[MS1] CGe2Si5 (P3m1): formation energy = 0.32 eV/atom
[r2SCAN-L] zirconium germanide ZrGe (#225): density of states within about 0.2 eV of the Fermi level = 0.232 states/eV per atom, mean Fermi velocity = 4.813 10⁵ m/s
[SevenNet-0+D3(BJ) (machine-learned potential)] Mg2SiS4 (#121): formation energy = -1.19 eV/atom
[PET-MAD-S 1.6 (machine-learned potential)] zirconium niobium ruthenium carbide ZrNbRuC (#187): elastic constant C44 = 35.61 GPa, Poisson's ratio (Hill average) = 0.344, longitudinal speed of sound in a polycrystal = 6.046 km/s, transverse speed of sound in a polycrystal = 2.946 km/s, elastic Debye temperature = 402.4 K
[LDA] Al4N2PSb (Pm), +1.5% uniaxial strain along [001], other dimensions held: density of states within about 0.2 eV of the Fermi level = 0.121 states/eV per atom, energy relative to the unstrained cell = 1.946 meV/atom, uniaxial stress, positive in tension = 2.504 GPa
[r2SCAN] Sc3O4Br (#123): formation energy = -3.37 eV/atom
[r2SCAN] Pt-Cd-In compound Pt9CdIn2 (#164): density of states within about 0.4 eV of the Fermi level = 0.717 states/eV per atom
[r2SCAN] Cr3Si-type PtMo3: density of states within about 0.4 eV of the Fermi level = 0.929 states/eV per atom, shear modulus (Hill average) = 90.91 GPa, Young's modulus (Hill average) = 246.6 GPa, elastic constant C11 = 520.4 GPa, elastic constant C12 = 168.2 GPa, elastic constant C44 = 56.44 GPa
[PBEsol] Bi4O4TeSe (#65): volume = 19.1 Å³/atom
[MACE-MPA-0 (machine-learned potential)] V-Ni-Ga compound VNiGa (#107): shear modulus (Hill average) = 69.14 GPa, Young's modulus (Hill average) = 180.7 GPa, elastic constant C11 = 223.1 GPa, elastic constant C12 = 106.1 GPa, elastic constant C13 = 133.8 GPa, elastic constant C33 = 211.7 GPa
[rVV10] W2ZrS5Se (#8), +0.75% biaxial strain parallel to (001): volume = 20.9 Å³/atom
[PET-OMAD-S (machine-learned potential)] Mg-Ti-Rh-Al compound MgTiRhAl (#216) (remark: without LO-TO splitting): highest zone-center phonon = 357 cm-1